Simulation summary

formula, space group, case, method, formation energy [eV]
Al8Fe4Zr, "C2/m, monoclinic", "neutral Fe_Al (14-fold site), 26-atom supercell, referenced to the pure elements", r²SCAN, 0.6